DFT results

We ran r2SCAN on nitrogen on oxygen's site with extra fluorine near the interface of amorphous SiO₂ on amorphous InGaZnO₄, model 2 (3.5 Å into the amorphous InGaZnO4 from interface 1) (remark: one site in one model; a metastable level in HSE06; the glass itself may hold the carrier; includes a wider rearrangement of the stack; the same calculation in HSE06 missed its lab check) and found that its (-1/-2) charge transition level above the VBM of amorphous InGaZnO₄ is 0.62 eV.
When an O vacancy near the interface of amorphous Al2O3 on amorphous InGaZnO4 (2.5 Å into the amorphous InGaZnO4 from interface 2, at a site bonded to 1 Ga + 2 In + 1 Zn) is calculated with TASK (remark: one site in one model; a metastable level in HSE06; the glass itself may hold the carrier; a nearby site is lower; a lower state of another sort isn't counted; not converged with the cell's size; the same calculation in HSE06 missed its lab check), the (+1/0) charge transition level above the VBM of amorphous InGaZnO₄ is 0.82 eV.